Simulation summary

vdW-DF-C09 gives the (0001) surface of 4H-Ge (P63/mmc) (19.7 Å film, hydrogen-capped) (remark: doubtful: it includes the strain energy of another functional's geometry) a surface energy relative to the bulk and H2 molecules of 0.332 J/m².